Computed values

When a surface Hf atom (bonded to 7 O, and to O of the adsorbate; 3.3 Å below the adsorbate-free surface's top heavy atom) beside reacted MeSO3H (split into CH3O3S (on Hf) and H (on O)) on amorphous HfO2 surface with OH at an areal density of 6.7 nm⁻² (coverage 0.84 per nm²) is calculated with r2SCAN+rVV10 (remark: one small patch, and a learned potential made the glass; other products may be lower), the shortest Hf–O bond is 2.07 angstrom, the maximum Hf–O bond length is 2.47 angstrom and the Hf(surface)-O(adsorbate) bond distance is 2.54 angstrom.